[PBEsol ΔSCF on r2SCAN+rVV10 geometries] α-cristobalite SiO2(101) surface with 4.9 single silanol groups per nm², C atom (in a molecule with no bond to the surface; bonded to 3 C and Hf; one of 2 alike) of intact adsorbed Hf(MeCp)2Me(OMe), surface concentration Γ = 0.61 nm⁻² (remark: not checked against measurements): core-level C 1s binding-energy shift (relative to C bonded to 3 C and Hf in gaseous Hf(MeCp)2Me(OMe)) = 0.10 eV